First-principles data

Crystal & Symmetry & Method & Volume [Å³/atom] \\
\hline
SnGe2Si7 & R3m & GGA-PBEsol & 21.8 \\